When orthorhombic Sc₃₅BaAs₂₅S₁₀ (space group Pmm2) is calculated with r2SCAN meta-GGA, the E_surf for the lowest-energy termination of the most easily formed face is 0.70 J m⁻².

When trigonal Cu₅CsO₃ (space group P3̄m1) is calculated with r2SCAN+rVV10, the E_surf for the lowest-energy termination of the most easily formed face is 0.24 J m⁻².

We ran r2SCAN meta-GGA on Mn4AlB5 (space group Cmcm) (element: Al) and found that its E_surf for the lowest-energy termination of the most easily formed face is 1.57 J m⁻², its work function Φ for the most stable facet and termination is 3.90 eV and its exposed Al fraction on the most stable surface (top view) is 88 %.

We ran r2SCAN meta-GGA on Y3Al (space group Pm-3m) (element: Al) and found that its E_surf for the lowest-energy termination of the most easily formed face is 0.96 J m⁻² and its exposed Al fraction on the most stable surface (top view) is 35 %.

We ran r2SCAN meta-GGA on hexagonal AlCu₅ (space group P6̄2m) (element: Al) and found that its E_surf for the lowest-energy termination of the most easily formed face is 1.38 J m⁻², its work function Φ for the most stable facet and termination is 4.82 eV and its exposed Al fraction on the most stable surface (top view) is 33 %.

When cubic MoTi₇N₈ (space group Fm3̄m) is calculated with r2SCAN meta-GGA, the E_surf for the lowest-energy termination of the most easily formed face is 1.37 J m⁻² and the work function Φ for the most stable facet and termination is 2.84 eV.

When tetragonal La₅Ba₂As₃S₄ (space group I4/mmm) is calculated with r2SCAN meta-GGA, the E_surf for the lowest-energy termination of the most easily formed face is 0.34 J m⁻² and the work function Φ for the most stable facet and termination is 1.21 eV.

We ran r2SCAN+rVV10 on tetragonal In₅Cd₂Pt₄Cs (space group P4/nmm) and found that its E_surf for the lowest-energy termination of the most easily formed face is 0.19 J m⁻² and its work function Φ for the most stable facet and termination is 1.40 eV.